Simulation summary

Task: estimate the GGA-PBEsol result for a freestanding sheet of PtTaS4 (remark: doubtful: it includes the strain energy of another functional's geometry).
Answer: ΔE_mix vs. isostructural 2D TaS2 and 2D PtS2 141.2 meV per atom